{"formula": "CdCu₂GeTe₄", "sg": "I-42m", "xc": "rev-vdW-DF2", "computed band gap [eV]": 0.00}
{"formula": "Ru₂NbTi", "sg": "P4/mmm", "case": "[100]–[001] shear strain: +3.6%", "xc": "r2SCAN", "computed band gap [eV]": 0.00}
{"formula": "AlB2P2As", "sg": "I-4m2", "xc": "HSEsol", "computed band gap [eV]": 1.24}
{"formula": "Ni2AgSb", "sg": "Fm-3m", "case": "on the lattice of Ni2CuSb", "xc": "PBEsol+DMFT", "computed band gap [eV]": 0.00}